Simulation summary

Formula, Symmetry, Case, Functional, Remark, Result
Zr2CN, P4mm, -, PBEsol, -, density of states within about 0.4 eV of the Fermi level 0.256 states/eV per atom
Cs2Na3LiF6, C2, -, HSE06+BSE, -, binding energy of the lowest direct exciton 1.525 eV; energy of the lowest bright exciton 6.594 eV; refractive index at 589 nm with excitons 1.547
Sr2CaPbTe4, P2/m, -, r2SCAN, -, volume 36 Å³ per atom
Hf3Zr3As3P2N, Cm, -, PBEsol, -, density of states within about 0.4 eV of the Fermi level 0.181 states/eV per atom; shear modulus (Hill average) 93.69 GPa; Young's modulus (Hill average) 232.9 GPa; highest zone-centre vibration of the computed cell 429.9 cm⁻¹; energy of mixing from HfZrAsP and HfZrAsN in the R3m structure 42.24 meV/atom; Poisson's ratio (Hill average) 0.243
Rh3MgIn2, P-3m1, -, PET-OMAD-S (machine-learned potential), -, shear modulus (Hill average) 73.96 GPa; Young's modulus (Hill average) 190.9 GPa; highest zone-centre vibration of the computed cell 277.9 cm⁻¹; energy of mixing from RhIn and RhMg in the Pm-3m structure -99.59 meV/atom; Poisson's ratio (Hill average) 0.290; longitudinal speed of sound in a polycrystal 5.024 km/s
TaPdAl, I4mm, -, PET-OMat-S (machine-learned potential), -, lowest optical phonon at the zone centre (negative if imaginary) 115.3 cm⁻¹
Cd3Mn2SeTe4, I-4m2, -, PET-OMat-S+D3(BJ) (machine-learned potential), not the ground state; without LO-TO splitting, top optical phonon 210 cm⁻¹
SrAs2SeS3, P1, -, r2SCAN, -, mean distance from Se to its nearest neighbour 2.487 Å
ScIrGa2, Cmcm, -3% uniaxial strain along [010], r2SCAN, -, volume 17 Å³ per atom
Cr2SiMoC4, P3m1, -, PET-OMat-S (machine-learned potential), -, elastic constant C44 28.76 GPa; Poisson's ratio (Hill average) 0.364; longitudinal speed of sound in a polycrystal 6.952 km/s; transverse speed of sound in a polycrystal 3.211 km/s; elastic Debye temperature 479.7 K
kotulskite (PdTe), P63/mmc, +2.4% uniaxial strain along [1-100], r²SCAN+rVV10, -, "density of states within about 0.2 eV of the Fermi level 0.501 states/eV per atom; energy relative to the unstrained cell 1.999 meV/atom; uniaxial stress, positive in tension 1.292 GPa"
Sn4HgPbS2Te4, Cm, -, HSE06, -, calculated band gap 0.5 eV
RuCu2Ti, F-43m, -, PBEsol, -, energy of formation -0.1 eV per atom
W2AlGaS8, Cm, +2.25% shear strain between [010] and [100], PET-OMat-S (machine-learned potential), -, energy relative to the unstrained cell 0.996 meV/atom; shear stress 0.750 GPa
Ba2Sc2O5, C2/m, -, PBEsol, -, volume 16 Å³ per atom
Ca3Se2Te, P-3m1, -, PBEsol, -, calculated smallest direct gap 2.212 eV